Calculated properties

Q: What does our DFT code (r2SCAN) give for GeO2 grown in a hydrogen ambient (10^0 bar, 900 °C, anion share 1) with Al at a doping level of 10^18 cm⁻³ (remark: hydrogen from H2 or its compound with the anion, whichever gives it the lower chemical potential)?
A: The electron chemical potential at 300 K is 0.118 eV, the log10 of the compensating charge concentration in cm⁻³ is 14.13, the log₁₀ of the solubility C_sol in cm⁻³ is 20.30 and the dopant supersaturation is -1.09 eV.

Q: What does HSE06+D3 give for tetragonal BeAl2Te4 [I-4, tetragonal]?
A: The volume is 27.1 Å^3/atom.

Q: What does r2SCAN give for pyrite-type zinc disulfide?
A: The ΔH_f is -0.51 eV per atom.

Q: What does r2SCAN+rVV10 give for monoclinic LiBiO2 [C2/c, monoclinic]?
A: The ΔH_f is -1.57 eV per atom.

Task: estimate the r2SCAN result for tetragonal BaAgSF [P4/nmm, tetragonal].
Answer: magnetization M 0.00 μB per atom

Q: What does VASP (PBE, rigid bands) give for H|Ge1Si1Ge3|H at −1.5% strain with 15×10¹² electrons per cm²?
A: The Stark shift of the band gap is -111 meV.

Task: estimate the r2SCAN result for tetragonal BST 50/50 [I4mm, tetragonal].
Answer: volume 12.4 Å^3/atom

Task: estimate the VASP (r2SCAN) result for Ge-doped GaAs (1.1×10¹⁵ cm⁻³) under +0.27% strain (remark: the next with an even envelope).
Answer: ΔE to the next level 11.1 meV

Task: estimate the RPBE harmonic vibrations result for Ni3Zn/Co/Ni(111) at +2% strain, 300 °C.
Answer: wavenumber of the C–O stretching vibration of CO adsorbed atop 2027 cm⁻¹

In experiments on AlF3 (R-3c), the band gap is 11.0 eV (approximate value).
Task: estimate the HSE06 result for cubic aluminum trifluoride [Pm-3m, cubic].
Answer: calculated bandgap energy 10.17 eV

Task: estimate the r2SCAN result for tetragonal strontium disulfide [I4/mcm, tetragonal].
Answer: volume 24.0 Å^3/atom

Q: What does r2SCAN+rVV10 give for Cr2IBrCl2 [Pm]?
A: The maximum local magnetic moment is 3.45 μ_B, the saturation magnetic polarisation J_s is 0.00 T and the ferromagnetic stabilization energy relative to the lowest competing magnetic order is -16.2 meV per magnetic atom.

Q: What does r2SCAN give for tetragonal BaHo2PdO5 [P4/mbm, tetragonal]?
A: The theoretical density is 8.85 g cm⁻³ and the signed distance to the hull of all other phases (positive above) is -4 meV/atom.

Q: What does r2SCAN+rVV10 give for TlCl3 [C2/m]?
A: The volume is 27.7 Å^3/atom.

Task: estimate the VASP (PBEsol with hybrid band edges) result for the 3C polytype of SiC containing 10^19.3 Al dopant atoms/cm³ after growth at 1350 °C in a 10^−1 bar hydrogen ambient with anion share 1 (remark: hydrogen from H2 or its compound with the anion, whichever gives it the lower chemical potential).
Answer: log10 of the p-type carrier density in 1/cm³ 19.21, acceptor ionisation energy 0.0839 eV, log10 of the compensating charge concentration in cm⁻³ 16.93 and dopant supersaturation 0.270 eV

Q: What does a learned potential, in random cells that it relaxed and DFT didn't give for hexagonal Hf5Ge3Si [P6_3/mcm, hexagonal] (pair: Ge Si)?
A: The chemical ordering energy from an ML potential on its own optimized structures, without DFT reoptimization is 12 meV/atom.

Q: What does our DFT code (PBEsol) give for Si: silicon with 3 O added and 1 Si removed, structure 662f5d?
A: The relative energy (starting structure = 0) is 0.23 eV.

Q: What does r2SCAN+rVV10 give for CuAu-ordered Ga2AsP?
A: The theoretical density is 4.79 g cm⁻³, the signed distance to the hull of all other phases (positive above) is 8 meV/atom and the cohesive energy (E_coh) is 3.64 eV per atom.

Task: estimate the r2SCAN result for rhombohedral Pr4Zn2P2O5 [R-3m, rhombohedral].
Answer: volume 17.3 Å^3/atom

As measured, Li2SnS3 (monoclinic, C2/c) has a density of 3.507 g/cm³ (X-ray density).
Task: estimate the r2SCAN+rVV10 result for Li2SnS3 [C2/m].
Answer: theoretical density 3.52 g cm⁻³ and cohesive energy (E_coh) 3.72 eV per atom

Q: What does an estimate of the light of Eu²⁺ (r2SCAN+U ΔSCF, scaled to measurement, and a learned potential's force constants for a structure that it relaxed and DFT didn't) give for beta-silylpotassium?
A: The estimated photon energy of the 5d–4f luminescence of divalent europium is 2.22 eV.

Task: estimate the PET-MAD, on a structure that it relaxed and DFT didn't result for the tetragonal Mg2HfPd2(001) surface [I4/mmm, tetragonal].
Answer: H adsorption energy from a machine-learned potential (structure relaxed with the same potential) -0.09 eV, E_ads(CO) from MLIP relaxation -0.87 eV and MLP-predicted E_ad of H minus that of CO on the MLP-relaxed structure 0.78 eV

Q: What does our DFT code (PBE) give for the La electrode separated from the Si(110) substrate by 3 MgS planes?
A: The electron SBH is 0.889 eV, the log₁₀(midgap DOS) is 12.88 per eV and cm² and the interfacial work of separation is 1.31 J/m^2.

Task: estimate the VASP (PBEsol with hybrid band edges) result for 10^15 cm⁻³ As-doped CuGaSe2 from growth at 350 °C, Cu share 0.9 and anion share 1.
Answer: log10 of the p-type carrier density in 1/cm³ 16.49, acceptor ionisation energy 0.0597 eV, log10 of the compensating charge concentration in cm⁻³ 18.93 and dopant supersaturation -0.267 eV